DFT results

BaAgAlF$_6$ (space group P312), at p = 3 GPa
functional: HSEsol
onset energy of strong light absorption (abs. coeff. 10/μm): 8.294 eV
reflectance at 589 nm: 3.420 %
real part of the complex refractive index at 589 nm: 1.454
extinction coefficient κ (λ = 589 nm): 0.000
real part of the complex refractive index at 193 nm: 1.560
extinction coefficient κ (λ = 193 nm): 0.017

copper aluminium ditelluride (CuAlTe$_2$) (space group P4$_2$/m)
functional: DFT-r2SCAN
calculated bandgap energy: 1.87 eV
lab value: CuAlTe2 (chalcopyrite, I-42d): band gap 2.06 eV (300 K)

H$_3$Se$_2$ (space group P1)
functional: r²SCAN+D3(BJ)
CBM effective mass: 0.47 m_e

Ta$_2$Ga (space group I4/mmm), lattice parameters set to Ta$_2$Cd values
functional: DFT-r2SCAN
nearest-neighbor distance averaged over all atoms: 2.882 angstrom
average distance from the Ga site to its 14 nearest neighbors: 3.110 angstrom

zinc dioxide (ZnO$_2$) (space group Pa-3), +3% strain applied along the [111] axis
functional: DFT-HSE06
cell volume per atom: 9.9 Å³ per atom

ordered Cd$_2$SnSe$_{0.5}$Te$_{2.5}$ (space group P3m1)
functional: DFT (LDA)
cell volume per atom: 27.0 Å³ per atom

CaVNO2 (space group I4/mcm)
functional: PET-OMat-S (machine-learned potential)
bulk modulus K: 178 GPa

Sr$_2$CoPd$_3$Ga$_4$ (space group P-4m2)
functional: DFT (LDA)
electronic DOS in a window of about ±0.2 eV centered on the Fermi energy: 0.561 states/eV per atom
maximum local spin moment: 0.000 μ_B

CBrN (space group R3m)
functional: rVV10
CBM effective mass: 0.85 m_e

Ti$_2$CoNiSi$_2$ (space group R3m), (0001) plane strained biaxially by +3%
functional: DFT-r2SCAN
lattice constant a: 3.969 angstrom
c-axis length: 19.63 angstrom
density: 5.013 g/cm³
nearest-neighbor distance averaged over all atoms: 2.364 angstrom
shortest Ni–neighbor distance in the first coordination shell: 2.355 angstrom
longest Ni bond length in the first coordination shell: 2.428 angstrom

wurtzite-stannite copper cadmium germanium sulfide, uniaxial ε_[001] = +1.6%, ε$_⊥$ = 0
functional: sX-LDA
calculated E$_g$^dir: 1.753 eV
lab value: unstrained Cu2CdGeS4 (orthorhombic, Pmn21): band gap 2.05 eV

Zr$_4$PtCu (space group I422), (100) plane strained biaxially by +1%
functional: EAM (force field)
cell volume per atom: 19.6 Å³ per atom